formula, system, functional, remark, result
an O vacancy with added 2 F near the interface of amorphous La2O3 on amorphous SiO2, 0.5 Å into the amorphous La2O3 from interface 1, r2SCAN meta-GGA, one site in one model; not checked against measurements, "passivation reaction energy (negative if exothermic) exchanging atoms with F2 molecules (Fermi level at mid-gap of amorphous La2O3) -10.53 eV; passivation reaction energy (negative if exothermic) from 2 HF, releasing H2 (Fermi level at mid-gap of amorphous La2O3) -4.89 eV"
an In dangling bond (backed by two P and one O) with added F near the interface of Al2O3 on In-terminated InP(001), "0.4 Å into the InP from interface 1, the upper cation-terminated (001) face of InP against Al2O3", r2SCAN meta-GGA, "one site in one model; includes a wider rearrangement of the stack; the site was built around H, so may be tight; a lower structure may be missing; the passivant also bonds to other atoms; not checked against measurements", "passivation reaction energy (negative if exothermic) exchanging atoms with F2 molecules (Fermi level at mid-gap of InP) -3.97 eV; passivation reaction energy (negative if exothermic) from HF, releasing 1/2 H2 (Fermi level at mid-gap of InP) -1.15 eV"
an O vacancy with added F near the interface of SiO2 on the polar faces of 4H-SiC (model 3), "0.8 Å into the amorphous SiO2 from interface 1, the Si face, (0001), of 4H-SiC against SiO2", HISS, one site in one model; the passivant doesn't stay bonded at the defect; not checked against measurements, "passivation reaction energy (negative if exothermic) exchanging atoms with F2 molecules (Fermi level at mid-gap of 4H-SiC) -3.93 eV; passivation reaction energy (negative if exothermic) from HF, releasing 1/2 H2 (Fermi level at mid-gap of 4H-SiC) -0.89 eV"
oxygen vacancy after F addition in the near-interface region of Al2O3 (amorphous) on In2O3(001) (bixbyite), 0.0 angstroms inside the Al2O3 (amorphous) from interface 2, r2SCAN meta-GGA, one site in one model; includes a wider rearrangement of the stack; a lower structure may be missing; not checked against measurements, "passivation reaction energy (negative if exothermic) exchanging atoms with F2 molecules (Fermi level at mid-gap of bixbyite In2O3) -4.46 eV; passivation reaction energy (negative if exothermic) from HF, releasing 1/2 H2 (Fermi level at mid-gap of bixbyite In2O3) -1.64 eV"
V_O+F near the a-Al2O3/SnO(001) interface, "2.7 Å deep in SnO, measured from interface 1", r²SCAN+rVV10, one site in one model; includes a wider rearrangement of the stack; a lower state of another sort isn't counted; not checked against measurements, "passivation reaction energy (negative if exothermic) exchanging atoms with F2 molecules (Fermi level at mid-gap of SnO) -3.23 eV; passivation reaction energy (negative if exothermic) from HF, releasing 1/2 H2 (Fermi level at mid-gap of SnO) -0.41 eV"